Calculated properties

a Si dangling bond (backed by three O) near the interface of SiO2 on Si0.75Ge0.25(001) strained to Si, 3.6 Å into the amorphous SiO2 from interface 2, total charge 0, reaction: Si• + HCl → Si-Cl + H
functional: RPBE
remark: one path at one site in one model; an end point may not be fully relaxed; not checked against measurements
total-energy change from separated reactants to separated products: -0.04 eV

a Si dangling bond (backed by two Si and one O) near the interface of HfSiO4 on Si(001), 0.7 Å into the Si from interface 1, the upper (001) face of Si against HfSiO4, total charge 0, reaction: Si• + HF → Si-F + H
functional: r²SCAN
remark: one path at one site in one model; not checked against measurements
total-energy change from separated reactants to separated products: -0.17 eV

trivalent silicon defect bonded to three carbon atoms near the interface of SiO<sub>2</sub> on the polar faces of 4H-SiC, 0.8 Å into the 4H-SiC from interface 1, the Si face, (0001), of 4H-SiC against SiO2, total charge 0, reaction: Si• + HF → Si-F + H
functional: HISS
remark: one path at one site in one model; not checked against measurements
total-energy change from separated reactants to separated products: -0.07 eV

Ge DB with Ge_2O backbonding near the SiO<sub>2</sub>/Ge(001) interface, 0.6 Å into the Ge from interface 1, total charge 0, reaction: Ge• + H2 → Ge-H + H
functional: RPBE
remark: one path at one site in one model; not checked against measurements
total-energy change from separated reactants to separated products: 1.74 eV

a Si dangling bond (backed by one Ge, one O and one Si) near the interface of HfO2/SiO2 on Si0.5Ge0.5(001) strained to Si, 0.4 Å into the Si0.5Ge0.5 from interface 4, the lower (001) face of Si0.5Ge0.5 against SiO2, total charge 0, reaction: Si• + HF → Si-F + H
functional: RPBE
remark: one path at one site in one model; not checked against measurements
total-energy change from separated reactants to separated products: -0.03 eV

N(Si)2 dangling-bond defect near the Si(001)/Si<sub>3</sub>N<sub>4</sub> interface, 0.4 Å into the Si from interface 1, total charge 0, reaction: N• + H2 → N-H + H
functional: LC-ωPBE
remark: one path at one site in one model; not checked against measurements
total-energy change from separated reactants to separated products: 0.00 eV

a Ge dangling bond (backed by two Ge and one O) near the interface of Al2O3 on Ge(001), 0.3 Å into the Ge from interface 2, the lower (001) face of Ge against Al2O3, total charge 0, reaction: Ge• + H2 → Ge-H + H
functional: LC-ωPBE
remark: one path at one site in one model; an end point may not be fully relaxed; not checked against measurements
total-energy change from separated reactants to separated products: 1.35 eV

threefold-coordinated Ga atom with one dangling bond and three N neighbours, near the interface between HfO<sub>2</sub> and GaN(0001), 0.7 Å into the GaN from interface 1, the Ga face, (0001), of GaN against HfO2, total charge 0, reaction: Ga• + HF → Ga-F + H
functional: LC-ωPBE
remark: one path at one site in one model; not checked against measurements
total-energy change from separated reactants to separated products: -0.08 eV